DFT results

We ran HSE06 on r2SCAN geometries on an O atom (bonded to 1 In, 1 Ga and 1 Zn; 3.80 Å from the defect) at an O vacancy holding one H (charge +1; as H on metal; the missing O was bonded to 2 In and 1 Ga; nearest metals Ga at 1.8 Å, In at 2.1 Å, In at 2.6 Å, In at 3.2 Å and In at 3.7 Å) in non-crystalline In–Ga–Zn oxide with [In]:[Ga]:[Zn] = 3:1:1 (remark: such values missed their lab check; a learned potential made the glass; the sign means little, as η is near 1) and found that its ¹⁷O NMR quadrupolar coupling parameter C_Q is 5.38 MHz.